First-principles data

DFT-PBE gives SnGe2Si3N8 in Pm a transverse elastic wave velocity in the polycrystal of 4.220 km s⁻¹ and an elastic-constant Debye temperature TD of 608.4 K.
PET-OMat-S (machine-learned potential) predicts that ZnIn2S4 in Ama2 has a transverse elastic wave velocity in the polycrystal of 2.158 km s⁻¹ and an elastic-constant Debye temperature TD of 244.0 K.
DFT (LDA) gives NbMoRuCo in Pmmm a transverse elastic wave velocity in the polycrystal of 2.862 km s⁻¹ and an elastic-constant Debye temperature TD of 400.0 K.
EAM (force field) gives CoCu in C2/m (C2/m order) a transverse elastic wave velocity in the polycrystal of 2.615 km s⁻¹ and an elastic-constant Debye temperature TD of 386.0 K.